Calculated properties

PBE gives HgTiNSb [#156] (at 6 GPa) a cell length a of 3.972 Å, a c-axis lattice parameter of 6.242 Å, a mass density of 7.483 g/cm3, a mean distance to the closest neighbouring atom of 2.141 Å, a shortest Sb–neighbor distance in the first coordination shell of 2.674 Å and a longest Sb bond length in the first coordination shell of 3.466 Å.